DFT results

Crystal	System	Functional	Remark	Result
CH3CHO on the (111) surface of copper	-	detailed balance with unit sticking on rev-vdW-DF2	this method missed its lab check on binding energies	base-10 logarithm of the desorption rate constant in s⁻¹ at 200 °C 12.5; base-10 logarithm of the desorption rate constant in s⁻¹ at 300 °C 13.0; base-10 logarithm of the desorption rate constant in s⁻¹ at 400 °C 13.2
gaseous RhBr2	name: rhodium dibromide	r²SCAN-D4//ωB97X-D3(BJ)	not checked against measurements; a ground state's spin is unsure	adiabatic ionization energy 9.36 eV
amorphous HfO2 with 6.7 F atoms/nm²	O atom (in ClMoO2; bonded to Mo, and to Hf of the surface; one of 2 alike) of reacted MoO2Cl2 (split into ClMoO2 (on Hf and O) and Cl (on Hf)), coverage 0.84 × 10¹⁴ cm⁻²	r²SCAN ΔSCF on r²SCAN+rVV10 geometries	not checked against measurements; one small patch, and a learned potential made the glass; the surface is metastable, as it has a lower form; other products may be lower	O 1s BE shift (reference: O attached to Mo in MoO2Cl2 vapor) -1.28 eV; O 1s binding-energy shift excluding final-state relaxation, relative to O bound to Mo in gaseous MoO2Cl2 0.07 eV; final-state effect on the O 1s core-electron binding energy shift from O bonded to Mo in gaseous MoO2Cl2 -1.35 eV
alpha-cristobalite SiO2 (101) surface carrying 4.9 × 10¹⁴ NH2/cm²	band of the C-H stretch of CH3 bonded to N (mixed with the antisymmetric C-H stretch of CH3 bonded to C; the higher in wavenumber of 2 such; 2 modes per cell) at the reacting site after the step N-H* + Hf(NEtMe)4 → N-Hf(NEtMe)3* + HNEtMe, computational cell 1.6 nm² in area	r²SCAN+rVV10	such values missed their lab check in r2SCAN+rVV10; one of several forms of this termination; the product may have lower forms	ω_harm (intensity-weighted mean) 3083 cm^-1; 0→1 transition wavenumber (Morse oscillator estimate) 2954 cm^-1; ω_harm (D in place of H) 2278 cm^-1
bare m-WO3(001) with adsorbed HF	0.92 intact molecules per nm²	r²SCAN+rVV10	-	shortest bond length between an F atom of the adsorbate and an W atom of the surface 2.33 Å; F-H(ads)···O hydrogen bond length (shortest, H···O) 1.53 Å; largest change in fluorine-hydrogen bond length on adsorption 0.064 Å
surface reaction AlBr2_ads → AlBr_ads + Br_ads on single-crystal Mo(321)	-	harmonic transition-state theory on r²SCAN+rVV10//rev-vdW-DF2	the same calculation in rev-vdW-DF2 missed its lab check on barriers; no saddle, as the path falls straight to the products; a reactant or product has no intact minimum	300 °C reverse rate constant per site at unit coverages, log10(k/s⁻¹) 4.9
amorphous 1:3:2 indium-gallium-zinc oxide	O atom (neighbours Ga at 1.86 Å (which has 4 O), Ga at 1.99 Å (4 O), Zn at 2.00 Å (4 O), In at 2.38 Å (5 O); 2.38 Å from the defect) at an O vacancy holding one H (charge +1; as H on metal; the missing O was bonded to 2 In and 1 Ga; nearest metals Ga at 1.8 Å, In at 2.1 Å, In at 2.2 Å, Ga at 3.1 Å and Ga at 3.2 Å)	HSE06 on r²SCAN geometries	such values missed their lab check; a learned potential made the glass	¹⁷O NMR quadrupolar coupling parameter C_Q -3.09 MHz; quadrupole asymmetry parameter η 0.58
the gas-phase dissociation InMe3(PH3)⁻ (in loosely held pieces) → InMe2(PH3) + CH3⁻	-	ωB97M-V//ωB97X-D3(BJ)	not checked against measurements	fragmentation energy at 0 K 2.80 eV
electron-impact ion-pair formation from gas-phase GeF3(OH) yielding GeF3⁺ and OH⁻	-	r²SCAN-D4//ωB97X-D3(BJ)	not checked against measurements	thermodynamic threshold (T = 0 K) 12.80 eV
perovskite BaSnO3	(001) film at +2% biaxial strain, space group Fmmm, pseudocubic axes a ≤ b, single domain at 0 K and fixed strain	LDA	not checked against measurements; its symmetry isn't settled	out-of-plane εr between E = −1 and +1 MV/cm 18.6; field-induced polarization perpendicular to the film at 1 MV/cm 1.55 μC cm⁻²; out-of-plane energy storage density at 1 MV/cm 0.78 J/cm³
Si	substitutional tin complexed with hydrogen at an interstitial site, total spin moment of 0 μB in the +1 charge state and 1 μB in the 0 charge state, with a metastable structure in the +1 charge state	HSE06	one charge is never the lowest (negative U)	mass-weighted structural difference ΔQ = (Σ mi ΔR_i²)^½ between charge states +1 and 0 2.29 amu^½ Å; maximum atomic displacement between charge states +1 and 0 0.19 Å
gas-phase reaction Al(CH3CH(CH3)O)(CH3)2 + cyclo[NHSiH2NHSiH2] → Al(NHSiH2NHSiH2CH3)(CH3CH(CH3)O)(CH3)	second reactant: a molecular model of a silazane ring of two Si; surface modeled: silicon nitride	ωB97X-D3(BJ)	a structure keeps a stray imaginary mode	second reactant's reacting Si–N bond length 1.73 Å; Si–N Mayer bond order in the second reactant (reacting bond) 1.05; Hirshfeld atomic charge of Si at the reaction center in reactant 2 0.42 e
reduced-density amorphous InGaZnO4 (ρ = 5.24 g cm⁻³)	Zn atom (bonded to 4 O at 1.88 to 2.36 Å), pristine, quenched model 3	LAK on r²SCAN geometries	such values missed their lab check; a learned potential made the glass	⁶⁷Zn C_Q 33.9 MHz
hydroxylated monoclinic ZrO2(-111), with 4.5 bridging OH per nm², carrying the product of O-H* + RuCp2 → O-Ru(C5H5)* + CpH	reaction Ru(C5H5)* + H2 → RuH* + CpH, 1.33 nm² of surface per supercell	r²SCAN+rVV10	not checked against measurements; a lower path may exist; the precursor's own reaction is doubtful	surface reaction barrier starting from the adsorbed state 2.15 eV; ΔE‡ relative to the separated reactants 2.07 eV
gaseous Si(NMe2)3(Me-amd)	Me-amd: N,N'-dimethylacetamidinato	PBE0-D3(BJ)	-	dipole moment 2.50 D; HOMO level -6.08 eV; calculated HOMO–LUMO gap 5.76 eV; ZPE 1004.6 kJ/mol; S° at T = 298 K 637 J/(mol K); harmonic wavenumber of the strongest infrared band 1700 cm^-1
O vacancy with two H inside, in amorphous InGaZnO (cation ratio In:Ga:Zn = 2:1:2)	averaged across sites	DD-PBE0	a learned potential made the glass; not checked against measurements	(0/2+) thermodynamic transition level below the conduction band edge -0.40 eV; EC − ε(+2/0) after any downhill hop in each charge state -0.27 eV
the intermediate in the aqueous cleavage of the Sn-O bond of Sn(OH)3-OSn(OH)3 (a cluster model of SnO2) by H2PO4⁻	3 further explicit waters, etchant at 1 mol/L, a path on which the metal first binds the new group; at this point: with the bond whole and a new group other than water on the metal	ωB97M-V/SMD//B3LYP-D4	-	bond order (Wiberg) of the Sn–O linkage to the departing fragment 0.37; charge of the central Sn in Knizia's intrinsic atomic orbital scheme 1.95 e; leaving-oxygen IAO charge -0.85 e
PF3 on P/Ir(111) at an P precoverage of 5.0 atoms/nm²	slab area 1.61 × 10⁻¹⁴ cm² per cell	rev-vdW-DF2	this method missed its lab check on clean surfaces; the surface itself rearranges; the layer rearranges into a higher form than its reference, and a lower one may exist	adsorption energy (negative values indicate binding) -1.40 eV
bare (0001)-oriented ruthenium surface	N atom (bonded to Ru of the surface) of reacted NF3 (split into N (on Ru) and 3 × F (on Ru)), coverage 0.99 × 10¹⁴ cm⁻²	PBEsol ΔSCF on r²SCAN+rVV10 geometries	not checked against measurements; other products may be lower	ΔBE(N 1s) vs. N bonded to 3 F in gas-phase NF3, after adding the work function Φ of the adsorbate-free surface -11.88 eV
Σ21 (541)[-111] symmetric tilt grain boundary in fcc Au	-	LAK + Landauer transport	the same calculation in r2SCAN missed its lab check; may depend on the cell's size	resistance-area product 0.115 fΩ m²; 1 − T̄ (T̄ = mean electron transmission probability) 9.32 %; ballistic Landauer conductance per unit area 0.8131 ×10¹⁵ S/m²
gaseous PtF6	10 Pa diluted in 100 Pa N2	unimolecular rate theory on PBE0-D3(BJ)	the same calculation in ωB97M-V missed its lab check on main-group rates; spin-orbit coupling is treated only roughly	log10 of the upper-bound overall first-order rate of one-step unimolecular decomposition in s⁻¹ at 100 °C -10.9; log10 of the upper-bound overall first-order rate of one-step unimolecular decomposition in s⁻¹ at 200 °C -5.3; log10 of the upper-bound overall first-order rate of one-step unimolecular decomposition in s⁻¹ at 300 °C -1.9; log10 of the upper-bound overall first-order rate of one-step unimolecular decomposition in s⁻¹ at 400 °C 0.3; temperature where the upper bound to the summed rate of one-step unimolecular decomposition pathways equals 0.01 s⁻¹ 295 °C
amorphous 2:2:1 indium-gallium-zinc oxide	Zn atom (bonded to 5 O at 2.02 to 2.47 Å), pristine, quenched model 4	r2SCAN	such values missed their lab check; a learned potential made the glass	⁶⁷Zn C_Q 5.8 MHz; quadrupole asymmetry parameter η 0.66
4H-SiC	magnesium on the silicon site, Si_k site, net magnetic moment 1 μB when the charge is -1 and 0 μB when it is -2	HISS	from an extrapolated curve; such barriers missed their lab check, and real ones can be far lower	classical hole-capture energy barrier from the crossing of the configuration-coordinate curves, initial charge -2 0.65 eV
β-Si3N4	germanium on the silicon site complexed with a nitrogen monovacancy, N site with 3 Si ligands, mean bond length 1.74 Å, net spin moment 0 μB when the charge is +1 and 1 μB when it is 0, metastable geometry at charge 0	HISS	such barriers missed their lab check, and real ones can be far lower	classical electron trapping barrier from configuration-coordinate potential energy curves, defect charge +1 before capture 0.95 eV; Marcus barrier height for electron trapping at the defect with charge +1 0.80 eV